DFT results

PBE0-D3(BJ)//ωB97X-D3(BJ) run on the gas-phase dissociative ionization e⁻ + TiF2(NMe2) → TiF(NMe2) + F⁺ + 2 e⁻ (remark: not checked against measurements) finished: thermochemical reaction threshold ΔE(0 K) = 23.84 eV
r2SCAN on r2SCAN+rVV10 geometries run on BPSG dielectric containing three boron and two phosphorus atoms per 14 silicon atoms (represented by Si28B6P4O75), one Cl2 molecule (remark: not checked against measurements; the glass is a bond-switching model; in some cells a lower path may be missing) finished: permeation energy barrier ΔE_perm (top of the easiest pathway through the glass, with the free gas as zero), median value for 5 cells = 1.88 eV, median percolation barrier for diffusion through 5 glass cells, each measured from its deepest site = 1.77 eV
PBEsol run on monoclinic (P21/c) Hf0.5Zr0.5O2 with Eu on 18.8% of the cation sites and compensating vacancies on 4.69% of the O sites, stress-free, one quasi-random Hf13Zr13Eu6O61 cell finished: one third of the trace of the static dielectric tensor at fixed strain = 19.0, lowest principal static dielectric constant at constant strain = 16.7, second-largest principal static permittivity at constant strain = 19.6, largest principal static dielectric constant at fixed strain = 20.7
transition-state theory on optB88-vdW//r2SCAN+rVV10 run on pristine TiN(100), reaction [C4H7O]* + Ru(chd)(CO)3 → [C4H7O]Ru(chd)(CO)2* + CO (Ru(chd)(CO)3 = tricarbonyl(1,3-cyclohexadiene)ruthenium) at a full inhibitor layer of butanal (bound by butanal → C4H7O* + ½ H2; 5.6 per nm²), 1.78 nm² cell, gas at 10 Pa (remark: not checked against measurements; from a constrained structure, not a true saddle; with estimated vibrations) finished: log10 of the fraction of impinging molecules that react at 250 °C = -46.1
r2SCAN + T-matrix and Boltzmann transport run on zinc blende Ge0.5Si0.5, Mg_Si, ordered model, charge -2, no free-carrier scattering, 1e20 defects/cm³ (remark: this method missed its lab check on dopants that give free carriers; the change in the bonds probably reaches beyond the atoms calculated; the real, disordered material conducts heat much less well) finished: avg. phonon-defect relaxation rate 1/τ_def (f = 0.5 THz) = 0.027 ns⁻¹, avg. phonon-defect relaxation rate 1/τ_def (f = 1 THz) = 0.49 ns⁻¹, avg. phonon-defect relaxation rate 1/τ_def (f = 1.5 THz) = 3.4 ns⁻¹, avg. phonon-defect relaxation rate 1/τ_def (f = 2 THz) = 27 ns⁻¹, avg. phonon-defect relaxation rate 1/τ_def (f = 3 THz) = 130 ns⁻¹, avg. phonon-defect relaxation rate 1/τ_def (f = 4 THz) = 71 ns⁻¹
harmonic transition-state theory on optB88-vdW//rev-vdW-DF2 run on the reaction BO* → B* + O* on Co/Si-terminated CoSi(100) (remark: the same calculation in rev-vdW-DF2 missed its lab check on barriers) finished: log10 of the forward rate constant in s⁻¹ at 200 °C = -5.0, log10 of the forward rate constant in s⁻¹ at 300 °C = -1.9, log10 of the forward rate constant in s⁻¹ at 400 °C = 0.3, 300 °C reverse rate constant per site at unit coverages, log10(k/s⁻¹) = 10.4
r2SCAN+rVV10 run on w-AlN with 25% La on the cation sublattice, ordered as complete columns parallel to c, stress-free, Al36La12N48 cell, uniform polarization reversal through the layered hexagonal structure (remark: not checked against measurements) finished: polarisation switching barrier = 335.1 meV per formula unit, ΔE(reversed − initial), same dopant site occupancy = -0.1 meV per formula unit, spontaneous polarisation along c, taken as half the switched charge = 114.7 μC cm⁻²
HSE06 on r2SCAN geometries run on InGaZnO4 (amorphous), O atom (bonded to 3 In and 1 Ga; to 2 In and 1 Ga without the defect; 3.05 Å from the defect) at an O vacancy holding one H (charge -1; as H on metal; the missing O was bonded to 3 In; nearest metals In at 1.9 Å, In at 2.0 Å, In at 2.2 Å, Zn at 3.0 Å and In at 3.1 Å) (remark: such values missed their lab check; a learned potential made the glass; it may ionize in a larger cell; metals trap two of the electrons, and in HSE06 such forms are almost never as stable as charge +1) finished: oxygen-17 quadrupolar coupling C_Q = 2.69 MHz